First-principles data

We ran DFT-LDA on PbSiO3 [Pm-3m, no. 221] and found that its calculated smallest direct gap is 2.973 eV.